## Pb₃SSeTe (C2/m)
HISS results
calculated smallest direct gap: 0.887 eV

## ScRh₂Pt₂In₃ (Cm)
r2SCAN meta-GGA results
density: 12.08 g/cm³
mean distance to the nearest neighbour: 2.789 Å
mean distance from Rh to its 8 nearest neighbours: 2.822 Å
mean distance from Pt to its 8 nearest neighbours: 2.822 Å

## Mg₃Sc₄Rh (P4/mmm)
MS0 results
density of states within about 0.4 eV of the Fermi level: 0.796 states/eV per atom

## Bi₃SbS₂Te₄ (Pm), nanosheet, 1-layer
TASK results
calculated band gap: 1.31 eV

## Pt5S8Se2 (P-3m1), P substituting for S (site 1 of 4), 1 in 24
HSE06+D3(BJ) results
calculated widest gap near the Fermi level: 0.218 eV
calculated gap between filled and empty levels: 0.000 eV

## Ti₂In (P6₃/mmc), neutral Oᵢ, supercell of 36 atoms
HSE06 hybrid DFT results
density of states within about 0.4 eV of the Fermi level: 0.684 states/eV per atom

## (010)-oriented Y₆C₂NTe₃ surface (C2/m), thickness t = 11.3 Å
DFT (PBEsol) results
surface energy: 1.27 J/m²

## MgFeSn₂O₆ (R3), neutral Snᵢ, supercell of 40 atoms
HSEsol results
net spin moment of the cell: 16 μB
largest spin moment on one atom: 3.558 μB

## VNi2Ga (I4/mmm)
MGGAC results
density of states within about 0.2 eV of the Fermi level: 0.736 states/eV per atom
mean Fermi velocity: 2.488 10⁵ m/s

## PtNi₃ (R-3m)
DFT (PBEsol) results
density of states within about 0.4 eV of the Fermi level: 1.520 states/eV per atom
spin polarisation near the Fermi level: -49.37 %
shear modulus (Hill average): 103.8 GPa
Young's modulus (Hill average): 271.9 GPa
largest spin moment on one atom: 0.663 μB
Poisson's ratio (Hill average): 0.310

## (0001)-oriented MnNi₃ surface (R-3m), thickness t = 4.0 Å
HSE06 hybrid DFT results
net magnetic moment: 1.69 μB per atom

## MgMoF₆ (C2/m), O(F) (site 1 of 2), 1 out of 24
vdW-DF-C09 results
net spin moment of the cell: 7 μB
largest spin moment on one atom: 1.581 μB